Compound  Symmetry  Case  Method  Remark  Result
InCuY  P-62m, No. 189  r2SCAN structure  LAK + Boltzmann transport with a constant mean free path  the same calculation in r2SCAN missed its lab check; so anisotropic that a polycrystal's value can lie far from the mean  ordinary weak-field Hall coefficient at 295 K (negative if electron-like) (field along a) 2.17 ×10⁻¹⁰ m³/C; ordinary weak-field Hall coefficient at 295 K (negative if electron-like) (field along c) 18.0 ×10⁻¹⁰ m³/C; ordinary weak-field Hall coefficient at 295 K (negative if electron-like) (averaged over directions) 7.44 ×10⁻¹⁰ m³/C
amorphous Al2O3 surface with an OH density of 7.2 nm⁻²  -  trichloro(cyclopentadienyl)hafnium adsorbed, 1.11 nm² cell  transition-state theory on rev-vdW-DF2//r2SCAN+rVV10  not checked against measurements; includes a surface proton's move; one patch of a glass that a learned potential made; the slab has a lower form  Arrhenius activation energy of molecular desorption (250 °C) 1.42 eV; log10 of the rate constant of molecular desorption in s⁻¹ (150 °C) 2.0; log10 of the rate constant of molecular desorption in s⁻¹ (250 °C) 5.2; log10 of the rate constant of molecular desorption in s⁻¹ (350 °C) 7.4; log10 of the rate constant of molecular desorption in s⁻¹ (450 °C) 9.0